DFT results

An O atom (bonded to 1 In, 1 Ga and 1 Zn; 2.87 Å from the defect) at interstitial H (charge -1; as a hydroxyl; nearest metals Ga at 2.4 Å, In at 2.7 Å, Ga at 2.7 Å, In at 2.9 Å and Ga at 3.2 Å) in melt-quenched amorphous InGaZnO$_4$ (quench rate 3 K/ps) was studied in LAK on r²SCAN geometries (remark: such values missed their lab check; a learned potential made the glass; it may ionize in a larger cell; metals trap two of the electrons, and in HSE06 such forms are almost never as stable as charge +1), where its ¹⁷O C_Q equals 4.92 MHz.